r2SCAN+rVV10 gives an S atom (bonded to 2 H, and to Hf of the surface) of intact adsorbed H2S on amorphous HfO2 with 6.7 OH per nm² (coverage 0.84 per nm²) (remark: one small patch, and a learned potential made the glass) a sulfur–hydrogen bond length of 1.35 Å, an interatomic distance of the S-Hf bond (adsorbate to substrate) of 3.04 Å and a height z (z = 0 at the top heavy atom of the adsorbate-free surface) of -1.1 Å.

CCSD(T)//PBE0-D3(BJ) gives the gas-phase reaction ZrCl3(NHiPr) → ZrCl3 + NHiPr (remark: not checked against measurements) a bond dissociation enthalpy (BDE) at 298 K of 407.0 kJ/mol.

hybrid DFT (HSE06) predicts that Pt₃Bi₂S₂ [No. 199] (r2SCAN-optimized geometry) has a G/A (ballistic) across (001) of 0.206 ×10¹⁵ S/m², a G/A (ballistic) across (110) of 0.203 ×10¹⁵ S/m² and a G/A (ballistic) across (111) of 0.206 ×10¹⁵ S/m².

BEEF-vdW on rev-vdW-DF2 geometries gives an ordered monolayer of the phosphonic acid C11H25O3P (R-PO(OH)2 → RPO3H* + ½ H2, R = undecyl) on adsorbate-free W(110) surface (Γ = 4.72 molecules nm⁻², 1/cell) (remark: not checked against measurements) a grafting energy per molecule from the vapour onto the ungrafted surface (favourable when negative) of -3.00 eV and a φ (uncoated substrate) of 5.07 eV.

ωB97M-V without VV10//ωB97X-D3(BJ) gives gaseous FNO2 (name: nitryl fluoride) a dipole moment of 0.25 D.

r2SCAN+rVV10 gives the band of the Si-H stretch of SiH bonded to three Si (2 modes per cell) at the reacting site before the step SiH3* → SiH* + H2(g) (at two bonded surface atoms (Ge-SiH3 and Ge-H)) on Si(110) surface with all other sites capped by H (1.3 nm² surface cell) a harmonic wave number of the lowest-energy mode in the band of 2144 cm^-1, an upper end of the band's harmonic frequency range of 2159 cm^-1, a harmonic vibrational frequency for an electric field normal to the surface of 2156 cm^-1 and a harmonic wavenumber ν̃ probed by an in-plane electric field of 2151 cm^-1.

ωB97M-V//ωB97X-D3(BJ) gives the gas-phase dissociation iPr-amd⁻ → CH3CHNC(CH3)NCH(CH3)2⁻ + CH3 (parent molecule: the neutral radical of the N,N'-diisopropylacetamidinato ligand) (remark: not checked against measurements) a ΔE of dissociation at 0 K of 2.99 eV.

DFT (PBEsol) gives ZrO₂ (polar orthorhombic Pca2₁) doped with La on 6.25% of the cation sublattice and charge-balanced by vacancies on 1.56% of O sites ((111) thin film under -1% biaxial strain, one quasirandom Zr₃₀La₂O₆₃ supercell) (remark: not checked against measurements) a direction-averaged clamped-strain static permittivity of 26.9, an out-of-plane static dielectric constant at fixed strain of 27.8, an orientationally averaged ε∞ of 5.47, a κ along the long axis a (static, fixed strain) of 23.1, a static dielectric constant along b at fixed strain of 28.3 and a clamped static relative permittivity along the polar axis c of 29.1.

DFT (r2SCAN) gives a Ga atom (with a share of the trapped electrons; neighbours O at 1.87, 1.91 and 1.92 Å; nearest metal In at 2.66 Å; 1.61 Å from the defect) at an O vacancy (charge 0; the missing O was bonded to 3 In and 1 Ga; nearest metals Ga at 1.6 Å, In at 1.8 Å, In at 2.4 Å, In at 2.7 Å and In at 3.4 Å) in a-InGaZnO (In:Ga:Zn = 3:1:1) (remark: such values missed their lab check; a learned potential made the glass) a ⁷¹Ga quadrupole coupling C_Q (eQV_zz/h) of -16.9 MHz and a η (EFG) of 0.72.

r2SCAN+rVV10//rev-vdW-DF2 predicts that CH₂CH on the (321) surface of molybdenum (remark: the same calculation in rev-vdW-DF2 missed its lab check; some starts fell apart, so it may be short-lived) has a formation energy ΔEf with respect to gaseous CH₄ and H₂ of 0.87 eV.

DFT (r2SCAN) gives Ta₆Ga₅ [No. 194] (r2SCAN-optimized geometry) a (ρ₀λ)_a, constant mean free path of 23.8 ×10⁻¹⁶ Ω m², a (ρ₀λ)_c, constant mean free path of 17.5 ×10⁻¹⁶ Ω m² and a resistivity scaling figure of merit ρλ (constant-λ approximation, from orientation-averaged σ) of 21.3 ×10⁻¹⁶ Ω m².

DFT (PBEsol) gives the band of the torsion of CH3 bonded to N (mixed with the skeletal bend at N bonded to two C, Hf and Ru; rock of CH3 bonded to N; the higher in wavenumber of 2 such; one mode per cell) at the reacting site after the step Hf(NMe2)4 → Hf(NMe2)3* + NMe2* on bare Ru(0001) (1.0 nm² cell) (remark: such values missed their lab check in r2SCAN+rVV10; the product may have lower forms) a harmonic wavenumber of 435 cm^-1.

PBEsol on rescaled r2SCAN geometries predicts that a freestanding (100) thin film (t = 1.17 nm) of NbP (niobium monophosphide) [No. 109] (thickness of 7 atomic planes) (remark: not checked against measurements) has an E − E_bulk per atom at 0 K of 0.497 eV atom⁻¹ and an excess energy per unit nominal surface area at 0 K of 2.95 J m-2.

DFT (PBEsol) predicts that wurtzite AlN with Ca on 12.5% of the cation sites and Si on 12.5% of the cation sites (stress-free, one quasi-random Al36Ca6Si6N48 cell) (remark: not checked against measurements) has an a-axis lattice constant of 3.172 Å and a c of 5.053 Å.

ωB97X-D3(BJ) gives gaseous GeCl(OH)⁻ (doublet, anion of: chloro(hydroxo)germanium) a r(Ge-Cl) of 2.374 Å, a r(Ge-O) of 1.864 Å and a Cl–Ge–O angle of 93 °.

scalar-relativistic LDA predicts that the Ne + Os system (two neutral atoms in free space) (lowest electronic state found, relative to the separated-atom limit) (remark: not checked against measurements) has a pair interaction energy at an interatomic distance of 0.6 Å of 601.2 eV, a pair interaction energy at an interatomic distance of 0.7 Å of 339.8 eV and a pair interaction energy at an interatomic distance of 0.8 Å of 202.3 eV.

a collision-limit estimate on ωB97M(2)//PBE0-D3(BJ) gives the gas-phase reaction W(vtms)(CO)5 → W(CO)5 + SiMe3(vinyl) (vtms: vinyltrimethylsilane) (remark: not checked against measurements) an upper-bound log10 k(p→∞) at 200 °C, with k in s⁻¹ of 1.9, an upper-bound log10 k(p→∞) at 300 °C, with k in s⁻¹ of 5.0 and an upper-bound log10 k(p→∞) at 400 °C, with k in s⁻¹ of 7.2.

HSE06 on r2SCAN+rVV10 geometries predicts that rock salt Al0.75Sc0.25N with La on 2.08% of the cation sites (stress-free, one quasi-random Al35Sc12LaN48 cell) (remark: the same calculation in r2SCAN+rVV10 missed its lab check) has an energy difference from the wurtzite phase, E − E_wurtzite of 221.6 meV per formula unit.

PBE0-D3(BJ)//ωB97X-D3(BJ) predicts that the gas-phase dissociation MoF → Mo + F (remark: not checked against measurements) has a ΔE_diss(0 K) of 4.67 eV.

CCSD(T)//ωB97X-D3(BJ) predicts that gaseous SiF3(OEt) (name: ethoxytrifluorosilane) (remark: not checked against measurements; the ion is at best metastable) has an E(neutral) − E(anion) at the anion's equilibrium geometry of 1.67 eV.

r2SCAN+rVV10//rev-vdW-DF2 gives the loss of one ligand from Cu(acac)2* to give Cu(acac)* + acac* on Cu(111) (acac: acetylacetonate) (remark: the same calculation in rev-vdW-DF2 missed its lab check) an activation energy (Ea) relative to the adsorbed reactant state of 0.10 eV and an apparent activation barrier, referenced to the gas-phase reactant of -1.91 eV.

r2SCAN+rVV10 gives polar orthorhombic ZrO₂ with Te substituting for 6.25% of the cations (zero external stress, one special quasi-random Zr₃₀Te₂O₆₄ cell, domain-wall-free switching with interchange of the spacer and polar layers) a mean anion–cation relative displacement of 0.559 Å and a path-averaged dynamical charge of the anion of -1.89 e.

r2SCAN-D4//ωB97X-D3(BJ) predicts that the CH₃⁻ + C₂H₅ fragmentation channel in DEA to gaseous C₃H₈ (parent molecule: propane) (remark: not checked against measurements) has a thermochemical threshold at 0 K of 3.50 eV.

DD-r2SCAN predicts that Ir substituting for Al (IrAl) in corundum (aluminum(III) oxide) (N↑ − N↓ equivalent to 1 μB at q = -3 and 0 μB at q = -4) (remark: one charge is never the lowest (negative U); an unsure charge correction; such values missed their lab check) has a vertical luminescence energy for conduction-band electron capture, initial defect charge -3 of 0.55 eV, an E_opt (vertical), electron photoionization to the conduction band from charge -4 of 4.55 eV, a photon energy of vertical emission on hole capture at charge -4, if radiative of 5.60 eV and an E_opt (vertical), hole photoionization to the valence band from charge -3 of 9.60 eV.